First-principles data

According to DFT-PBEsol, a neutral Fe-on-Ni antisite in Fe2Ni (Immm) (27-atom cell, Fe-rich) has an E_f of 0.50 eV.
At the DFT-PBEsol level, a neutral Ag-on-Al antisite in Cs2AgAlCl6 (Fm-3m) (40-atom cell, from the pure elements) (remark: doubtful) shows an E_f of 4.29 eV.
At the DFT-r2SCAN level, a neutral O vacancy (V_{O}) (site 2 of 6) in InAlGa2O6 (Cm, no. 8) (30 atoms per supercell, pure elements as reference) (remark: doubtful: it includes the strain energy of another functional's geometry) shows an E_f of 3.33 eV.
At the PET-OMat-S (machine-learned potential) level, a neutral Zn vacancy (V_{Zn}) in Zn2Cd3S4Te (I-4m2, no. 119) (30 atoms per supercell, pure elements as reference) shows an E_f of 3.07 eV.